Simulation summary

At the HISS level, YLuCo$_4$Ge$_4$ in Cmmm shows a theoretical band-gap energy of 0.00 eV.
At the HISS level, In$_2$Au$_3$Sb$_5$ in R3m shows a theoretical band-gap energy of 0.00 eV.
According to evGW0@r²SCAN, Zn$_2$TiSnO$_6$ in R3 (lattice parameters set to Zn$_2$HfSnO$_6$ values) has a theoretical band-gap energy of 4.48 eV.
At the PBEsol level, sodium hexafluorohafnate in P$\bar{3}$1m shows a theoretical band-gap energy of 7.34 eV.
At the HSE06 level, GePb$_2$Te$_3$ in P$\bar{3}$m1 shows a theoretical band-gap energy of 1.00 eV.
At the HSE06 level, ordered CdS$_{0.6}$Te$_{0.4}$ in I$\bar{4}$m2 shows a theoretical band-gap energy of 1.37 eV. Experimentally, CdS0.6Te0.4 (alloy) has an optical gap of 1.54 eV (film, direct allowed transition, Tauc plot).
According to DD-RSH-CAM, ZnHfN2 in I-42d has a theoretical band-gap energy of 3.75 eV.
At the PBEsol level, BaMgTe$_2$ in Pnma shows a theoretical band-gap energy of 1.52 eV.